Simulation summary

Q: What does r2SCAN meta-GGA give for Si2CGe [P3m1]?
A: The electronic density of states near the Fermi level (within about 0.4 eV) is 0.196 states/eV per atom.

Q: What does r2SCAN meta-GGA give for a substitutional Nb impurity at the W site (next to 10 Si) in ordered WGe0.5Si1.5 [Cmmm, No. 65] (on 1 of 8 sublattice sites)?
A: The electronic density of states near the Fermi level (within about 0.4 eV) is 0.177 states/eV per atom.

Task: estimate the DFT (PBE) result for ordered Hf0.5Zr0.5N [P-6m2, No. 187].
Answer: electronic density of states near the Fermi level (within about 0.4 eV) 0.244 states/eV per atom

Task: estimate the DFT (PBE) result for a substitutional N impurity at the C site in GeSiCSn [P3m1, No. 156] (doped with 25% nitrogen).
Answer: electronic density of states near the Fermi level (within about 0.4 eV) 0.170 states/eV per atom